CaBe$_{2}$N$_{2}$ [I4/mcm] was studied in r2SCAN (remark: without LO-TO splitting), where its highest Γ-point phonon frequency equals 1112 cm-1.
Within r2SCAN, ZnCrTeO6 [P-31c] (remark: without LO-TO splitting) is found to have a highest Γ-point phonon frequency of 719 cm-1.
Within r2SCAN+U, Sr$_{2}$CrNbO$_{6}$ [C2/m] (remark: without LO-TO splitting) is found to have a highest Γ-point phonon frequency of 830 cm-1.
Within r2SCAN+rVV10, Mn$_{2}$CrSe$_{6}$ [C2/m] (remark: without LO-TO splitting) is found to have a highest Γ-point phonon frequency of 290 cm-1.
YMgCu$_{4}$ [F$\bar{4}$3m] was studied in r2SCAN (remark: without LO-TO splitting), where its highest Γ-point phonon frequency equals 256 cm-1.
Within r2SCAN, KTmS$_{2}$ [R$\bar{3}$m] (remark: without LO-TO splitting) is found to have a highest Γ-point phonon frequency of 284 cm-1.
Within PBEsol+U, Ba$_{2}$CaIrO$_{6}$ [Fm$\bar{3}$m] (remark: has imaginary modes; without LO-TO splitting) is found to have a highest Γ-point phonon frequency of 771 cm-1.
Within r2SCAN+U, SrTi4O8 [P-1] (remark: without LO-TO splitting) is found to have a highest Γ-point phonon frequency of 671 cm-1.
Within r2SCAN, Cu2MoO5 [C2/m] (remark: without LO-TO splitting) is found to have a highest Γ-point phonon frequency of 933 cm-1.
Na$_{3}$AuS$_{2}$ [R$\bar{3}$c] was studied in r2SCAN (remark: without LO-TO splitting), where its highest Γ-point phonon frequency equals 362 cm-1.
Ba$_{2}$FeV$_{2}$O$_{9}$ [P2$_{1}$/m] was studied in r2SCAN+U (remark: has imaginary modes; without LO-TO splitting), where its highest Γ-point phonon frequency equals 928 cm-1.
Y$_{3}$Si$_{6}$N$_{11}$ [P4bm] was studied in r2SCAN (remark: without LO-TO splitting), where its highest Γ-point phonon frequency equals 1194 cm-1.
Within r2SCAN, Gd$_{3}$SbO$_{3}$ [C2/m] (remark: without LO-TO splitting) is found to have a highest Γ-point phonon frequency of 522 cm-1.
Within PBEsol+U, Y4MgCr3O12 [P-1] (remark: without LO-TO splitting) is found to have a highest Γ-point phonon frequency of 683 cm-1.
Within r2SCAN+rVV10, Sc(IO$_{3}$)$_{3}$ [R$\bar{3}$] (remark: without LO-TO splitting) is found to have a highest Γ-point phonon frequency of 860 cm-1.
Within r2SCAN, CaMgS$_{2}$ [R$\bar{3}$m] (remark: without LO-TO splitting) is found to have a highest Γ-point phonon frequency of 317 cm-1.